First-principles data

- ordered Ba0.25Ca0.75Sn2 in R32: r2SCAN density ρ 4.993 g/cm3, mean distance to the closest neighbouring atom 3.009 angstrom, a 10.68 angstrom, c lattice constant 12.19 angstrom, mean Sn-site bond distance (CN = 3) 2.843 angstrom
- CsKOsO4 in I-4: r2SCAN density ρ 3.941 g/cm3, mean distance to the closest neighbouring atom 2.086 angstrom, a 6.599 angstrom, c lattice constant 8.249 angstrom, mean K-site bond distance (CN = 4) 2.665 angstrom
- V4ZrS5Se5 in P3m1: r2SCAN+D3(BJ) density ρ 4.742 g/cm3, mean distance to the closest neighbouring atom 2.454 angstrom, a 3.423 angstrom, c lattice constant 29.33 angstrom, mean V-site bond distance (CN = 6) 2.445 angstrom
- Ta5Cr in P-3m1: r2SCAN density ρ 15.59 g/cm3, mean distance to the closest neighbouring atom 2.775 angstrom, a 4.569 angstrom, c lattice constant 5.636 angstrom, mean Cr-site bond distance (CN = 8) 2.784 angstrom
- TaIr2B4 in Immm: r2SCAN density ρ 14.88 g/cm3, mean distance to the closest neighbouring atom 2.026 angstrom, a 3.213 angstrom, unit cell dimension b 3.298 angstrom, c lattice constant 12.82 angstrom, mean Ir-site bond distance (CN = 7) 2.282 angstrom
- TiWAl in I4mm: r2SCAN density ρ 9.060 g/cm3, mean distance to the closest neighbouring atom 2.711 angstrom, a 3.291 angstrom, c lattice constant 8.756 angstrom, mean Ti-site bond distance (CN = 14) 2.928 angstrom
- Rb3AlGa2O6 in C2/m: PBEsol density ρ 5.661 g/cm3, mean distance to the closest neighbouring atom 2.190 angstrom, a 5.312 angstrom, unit cell dimension b 9.202 angstrom, c lattice constant 6.474 angstrom, lattice parameter β (conventional cell) 105.9 deg
- MgTa2S6 in Imm2: r2SCAN density ρ 4.917 g/cm3, mean distance to the closest neighbouring atom 2.373 angstrom, a 6.834 angstrom, unit cell dimension b 9.074 angstrom, c lattice constant 6.301 angstrom, average distance from the S site to its first coordination shell 2.468 angstrom
- HfFeGa5 in P4/mmm: r2SCAN density ρ 8.803 g/cm3, mean distance to the closest neighbouring atom 2.541 angstrom, a 4.075 angstrom, c lattice constant 6.624 angstrom, mean Hf-site bond distance (CN = 12) 2.879 angstrom
- TaNiSi in F-43m, +1% biaxial strain in the (001) plane: r2SCAN density ρ 9.867 g/cm3, mean distance to the closest neighbouring atom 2.446 angstrom, distance from nickel to the closest atom in its first coordination shell 2.446 angstrom, longest Ni–neighbour distance in the first coordination sphere 2.446 angstrom, ε_zz (z normal to the (001) plane) -0.978 %
- BaPdO3 in Pm-3m: r2SCAN density ρ 7.279 g/cm3, mean distance to the closest neighbouring atom 2.194 angstrom, a 4.053 angstrom, closest interatomic contact involving palladium 2.026 angstrom
- MgTiN2 in Pmmn: r2SCAN density ρ 3.454 g/cm3, mean distance to the closest neighbouring atom 1.931 angstrom, a 3.381 angstrom, unit cell dimension b 3.811 angstrom, c lattice constant 7.476 angstrom, average distance from the Mg site to its first coordination shell 2.036 angstrom
- SnB2TiS6 in R-3: HSE06 density ρ 3.120 g/cm3, mean distance to the closest neighbouring atom 1.982 angstrom, a 5.980 angstrom, c lattice constant 19.62 angstrom, average distance from the S site to its first coordination shell 1.812 angstrom
- KF2H in P63/mmc: r2SCAN density ρ 1.908 g/cm3, mean distance to the closest neighbouring atom 1.516 angstrom, a 4.041 angstrom, c lattice constant 9.611 angstrom, mean K-site bond distance (CN = 6) 2.655 angstrom; vs observed: KF2H (tetragonal, I4/mcm): density 2.37 g/cm³ (298 K)
- Sc4Au4CuAg3 in I4mm: r2SCAN density ρ 10.43 g/cm3, mean distance to the closest neighbouring atom 2.853 angstrom, a 4.967 angstrom, c lattice constant 17.48 angstrom, average bond length from Ag to its 10 closest atoms 2.890 angstrom, average bond length from Cu to its 10 closest atoms 2.860 angstrom
- ScTiB4 in P6/mmm, 1 + 1 superlattice: r2SCAN density ρ 4.076 g/cm3, mean distance to the closest neighbouring atom 2.001 angstrom, a 3.073 angstrom, c lattice constant 6.778 angstrom, average bond length from Ti to its 12 closest atoms 2.389 angstrom, average bond length from Sc to its 12 closest atoms 2.520 angstrom
- RuIn2 in Fddd: r2SCAN density ρ 9.971 g/cm3, mean distance to the closest neighbouring atom 2.792 angstrom, a 5.221 angstrom, unit cell dimension b 8.868 angstrom, c lattice constant 9.516 angstrom, mean In-site bond distance (CN = 10) 2.922 angstrom
- PtRhB2 in F222: r2SCAN density ρ 9.918 g/cm3, mean distance to the closest neighbouring atom 1.934 angstrom, average bond length from Pt to its 4 closest atoms 2.143 angstrom, average bond length from Rh to its 4 closest atoms 2.143 angstrom
- Zr3Pd4P4 in I-42m: r2SCAN density ρ 7.176 g/cm3, mean distance to the closest neighbouring atom 2.497 angstrom, a 5.749 angstrom, c lattice constant 11.53 angstrom, mean P-site bond distance (CN = 4) 2.500 angstrom
- In4Si3GeO14 in Pm: r2SCAN density ρ 5.291 g/cm3, mean distance to the closest neighbouring atom 1.732 angstrom, a 4.982 angstrom, unit cell dimension b 7.705 angstrom, c lattice constant 7.302 angstrom, lattice parameter β (conventional cell) 109.8 deg
- Na7TaO6 in R3: r2SCAN density ρ 4.020 g/cm3, mean distance to the closest neighbouring atom 2.148 angstrom, a 6.393 angstrom, c lattice constant 15.33 angstrom, average distance from the Na site to its first coordination shell 2.312 angstrom
- zinc blende lithium iodide: HSE06 density ρ 3.393 g/cm3, mean distance to the closest neighbouring atom 2.771 angstrom, a 6.399 angstrom, mean I-site bond distance (CN = 4) 2.771 angstrom; vs observed: LiI (Fm-3m): density 4.06 g/cm³ (activated scintillator)
- HfNb2Si6 in C222: r2SCAN density ρ 6.554 g/cm3, mean distance to the closest neighbouring atom 2.593 angstrom, a 4.857 angstrom, unit cell dimension b 8.357 angstrom, c lattice constant 6.652 angstrom, mean Nb-site bond distance (CN = 10) 2.728 angstrom
- Li2AuH5 in I4mm: HSE06 density ρ 4.680 g/cm3, mean distance to the closest neighbouring atom 1.802 angstrom, a 4.636 angstrom, c lattice constant 7.128 angstrom, mean Li-site bond distance (CN = 10) 2.407 angstrom